Formula  Space group  System  Method  Remark  Result
α-cristobalite SiO2(101) with a single-silanol density of 4.9 nm⁻²  -  band of the O-H stretch of weakly hydrogen-bonded OH bonded to Si (the higher in wavenumber of 2 such; 2 modes per cell) at the reacting site after the step O-H* + HfCl4 → O-HfCl3* + HCl, cell area 1.6 nm²  r2SCAN+rVV10  such values missed their lab check in r2SCAN+rVV10; the product may have lower forms  harmonic wavenumber of the band's lowest mode 3777 cm-1; harmonic wavenumber of the band's highest mode 3783 cm-1
amorphous In-Zn oxide (In:Zn = 1:5)  -  In atom (bonded to 5 O; 3.43 Å from the defect) at an O vacancy (charge +2; the missing O was bonded to 4 Zn; nearest metals Zn at 1.9 Å, Zn at 2.0 Å, Zn at 2.1 Å, Zn at 2.5 Å and Zn at 2.9 Å)  r2SCAN meta-GGA  such values missed their lab check, which had only other elements; a learned potential made the glass  quadrupole coupling C_Q of ¹¹⁵In 192 MHz; field-gradient asymmetry η 0.53
subsurface P interstitial in Ir(111)  -  1.7 × 10¹⁴ P atoms/cm², most stable position in the 2.15–4.3 Å depth range  r2SCAN+rVV10 on rescaled rev-vdW-DF2 geometries  the same calculation in rev-vdW-DF2 missed its lab check on pure metals; a host atom moved far off its site  absorption energy (P taken from gaseous PH3 minus 3/2 H2, negative if exothermic) 2.68 eV; energy relative to P on the surface 5.09 eV
CuAu-ordered GaAlAs2  P-4m2  interstitial Na, an ordered alloy  HSE06 + a hydrogenic model with r2SCAN's band mass  a lower state may be missing; this method missed its lab check  transition level above valence band (+1/0) 1.83 eV; transition level below conduction band (+1/0) 0.02 eV